rVV10 run on S3 Se2 Sn4 Te3 (space group P3m1, no. 156), point defect S_Sn^{0} (site 2 of 4), 36-site supercell finished: density of states within about 0.4 eV of the Fermi level = 0.359 states/eV per atom
DFT-PBEsol run on Ge1 Si3 Sn6 (space group Imm2, no. 44) finished: density of states within about 0.4 eV of the Fermi level = 0.133 states/eV per atom, shear modulus (Hill average) = 28.32 GPa, Young's modulus (Hill average) = 72.24 GPa, highest zone-centre vibration of the computed cell = 370.3 cm⁻¹, energy of mixing from Sn3Si2 and Sn3Ge2 in the Imma structure = 2.651 meV/atom, Poisson's ratio (Hill average) = 0.275
DFT (r2SCAN) run on Ti-Ta-Mo compound TiTa2Mo5 (space group I4/mmm, no. 139) finished: density of states within about 0.4 eV of the Fermi level = 0.794 states/eV per atom
rMS-RPBEl run on Cr2AgS4 (space group I41/amd), Hg substituting for Ag, 1 in 4 finished: density of states within about 0.4 eV of the Fermi level = 0.338 states/eV per atom, spin polarisation near the Fermi level = 67.48 %, net spin moment of the cell = 21.28 μB, largest spin moment on one atom = 2.903 μB
OFR2 run on Ba3Ta4O12 (barium tantalum oxide) (space group Im-3m, no. 229) finished: density of states within about 0.4 eV of the Fermi level = 0.165 states/eV per atom
DFT-PBEsol run on W-Mo-Ru-Ir compound WMoRuIr (space group Pmmm, no. 47), point defect Ru_Mo^{0}, 32-site supercell finished: density of states within about 0.4 eV of the Fermi level = 0.766 states/eV per atom
AM05 run on Ca2Pd3Sb2 (calcium palladium antimonide) (space group C2/m, no. 12), point defect V_Pd^{0} (6-fold site), 28-site supercell finished: density of states within about 0.4 eV of the Fermi level = 0.432 states/eV per atom
DFT (LDA) run on NiCuSn2 (space group P-3m1), Al substituting for Sn, 1 in 18 finished: density of states within about 0.4 eV of the Fermi level = 0.415 states/eV per atom
hybrid DFT (HSE06) run on CsRu2As2 (cesium ruthenium arsenide) (space group I4/mmm, no. 139) finished: density of states within about 0.4 eV of the Fermi level = 0.411 states/eV per atom, shear modulus (Hill average) = 19.07 GPa, Young's modulus (Hill average) = 49.48 GPa, elastic constant C11 = 63.98 GPa, elastic constant C12 = 55.05 GPa, elastic constant C13 = 25.36 GPa
TM run on In3 N2 P1 (space group P3m1, no. 156), point defect V_In^{0} (site 6 of 6), 36-site supercell finished: density of states within about 0.4 eV of the Fermi level = 0.339 states/eV per atom
hybrid DFT (HSE06) run on Ba2NbMoO6 (barium niobium molybdenum oxide) (space group Fm-3m, no. 225), point defect Ga_Mo, 1/4 substitution finished: density of states within about 0.4 eV of the Fermi level = 0.005 states/eV per atom, net spin moment of the cell = 9 μB, largest spin moment on one atom = 1.812 μB
DFT (LDA) run on Sr3Ta2TiO9 (strontium tantalum titanium oxide) (space group P-3m1, no. 164) finished: density of states within about 0.4 eV of the Fermi level = 0.206 states/eV per atom
DFT (r2SCAN) run on A15 Cr, point defect Lu_Cr (14-fold site), 6.25% Lu substitution finished: density of states within about 0.4 eV of the Fermi level = 0.859 states/eV per atom
rev-vdW-DF2 run on O3-type NaTiS2, point defect Na_i^{0}, 28-site supercell finished: density of states within about 0.4 eV of the Fermi level = 0.576 states/eV per atom
hybrid DFT (HSE06) run on Mo-Rh-Al compound MoRh2Al (space group P4/mmm, no. 123), point defect V_Mo^{0}, 32-site supercell finished: density of states within about 0.4 eV of the Fermi level = 0.378 states/eV per atom
r2SCAN+D3(BJ) run on Sr2Ir4SnSb3 (space group C222) finished: density of states within about 0.4 eV of the Fermi level = 0.514 states/eV per atom
DFT (r2SCAN) run on CeCrS3 (cerium chromium sulfide) (space group Pnma, no. 62) finished: density of states within about 0.4 eV of the Fermi level = 0.594 states/eV per atom, spin polarisation near the Fermi level = 85.78 %, largest spin moment on one atom = 2.975 μB
DFT-PBEsol run on Ir-Ni-Cu-Al compound Ir2NiCu2Al3 (space group Cmm2, no. 35), point defect N_i^{0}, 32-site supercell finished: density of states within about 0.4 eV of the Fermi level = 0.505 states/eV per atom
DFT (r2SCAN) run on HfTiSb (hafnium titanium antimonide) (space group P4/nmm, no. 129), point defect V_Ti^{0}, 24-site supercell finished: density of states within about 0.4 eV of the Fermi level = 0.644 states/eV per atom
hybrid DFT (HSE06) run on La4Ni3Sb8 (lanthanum nickel antimonide) (space group Fmm2, no. 42), point defect Ga_Sb (site 3 of 3), 1/16 substitution finished: density of states within about 0.4 eV of the Fermi level = 0.371 states/eV per atom
DFT (r2SCAN) run on PdTi2Ge2 (palladium titanium germanide) (space group P4/mbm, no. 127), point defect Pb_Ge, 12.5% Pb substitution finished: density of states within about 0.4 eV of the Fermi level = 0.685 states/eV per atom
DFT (LDA) run on Ga2 In2 S1 Te3 (space group R3m, no. 160), point defect Ga_Te^{0} (next to 6 Ga), 32-site supercell finished: density of states within about 0.4 eV of the Fermi level = 0.368 states/eV per atom
SOGGA11 run on Nb-Ru-Ni-Al compound NbRuNiAl (space group I-4m2, no. 119), point defect Co_Ru, 1/8 substitution finished: density of states within about 0.4 eV of the Fermi level = 0.725 states/eV per atom, net spin moment of the cell = 0.005 μB, largest spin moment on one atom = 0.003 μB
DFT (r2SCAN) run on As6 B2 Ga3 In1 (space group Pm, no. 6) finished: density of states within about 0.4 eV of the Fermi level = 0.032 states/eV per atom